Simulation summary

MgZn3O4 (Cm), (010) surface, 4.9 Å film by PBEsol => ionization potential (IP) 5.83 eV